Computed values

ScIn(BO3)2 in R-3, #148
functional: r2SCAN
distance to the next valence band: 0.28 eV

K2LiInBi2 in Ibam, #72
functional: r2SCAN+rVV10
distance to the next valence band: 0.05 eV

NaAg2InCl6 in R3
functional: r2SCAN+rVV10
distance to the next valence band: 0.00 eV

C10H10Cl2 in P21, #4
functional: r2SCAN+rVV10
distance to the next valence band: 0.12 eV

MgBe2TeO6 in C2/c, #15
functional: r2SCAN
distance to the next valence band: 0.17 eV

Ca(BF4)F in C2/c, #15
functional: r2SCAN
distance to the next valence band: 0.00 eV

La2CuInSe4 in Cmcm, #63
functional: r2SCAN+rVV10
distance to the next valence band: 0.00 eV

Rb2CaBe2Se4 in C2/m, #12
functional: r2SCAN+rVV10
distance to the next valence band: 0.29 eV